First-principles data

Task: estimate the a mean-field microkinetic model on optB88-vdW//rev-vdW-DF2 (worse than guessing on published processes) result for Rh growth on Rh(111) by thermal ALD, half-cycle A: RhCl3, half-cycle B: HCHO (doses: 10 Pa for 2 s then 100 Pa for 10 s, with 5 s purges) (remark: this model missed its lab check; unlimited, CVD-like growth from an endless supply of gas).
Answer: net Rh deposition per ALD cycle at 300 °C 4.8 atoms/nm² and net Rh deposition per ALD cycle at 400 °C 56 atoms/nm²

Q: What does a mean-field microkinetic model on RPBE//rev-vdW-DF2 (worse than guessing on published processes) give for thermal ALD of RhSi on Si-terminated MnP-type RhSi(011) (axes b < a < c) from Rh(acac)(CO)2, then SiH3CH3 (doses: 10 Pa for 2 s then 100 Pa for 10 s, with 5 s purges, acac: acetylacetonate) (remark: this model missed its lab check; growth from the precursor alone may be false; the precursor already loosens a ligand as it lands; the model has no sink for the precursor's carbon, so any that stays limits growth; self-limited growth)?
A: The net Rh deposition per ALD cycle at 400 °C is 5.3 atoms/nm² and the net Si deposition per ALD cycle at 400 °C is 7.0 atoms/nm².